Calculated properties

Within HSE06, a Zn atom (bonded to 5 O at 1.98 to 2.30 Å; 2.7 Å from the defect's centre; 0.2 Å into the amorphous InGaZnO4 from the interface) at an O vacancy with added F (charge +1; 2.1 Å into the amorphous SiO2 from the interface) in a stack of amorphous SiO2 on amorphous InGaZnO4 (remark: one small model of the interface; includes a wider rearrangement of the stack; atoms move off their sites) is found to have a ground-state intrinsic atomic orbital (IAO) charge on the zinc atom of 1.56 e.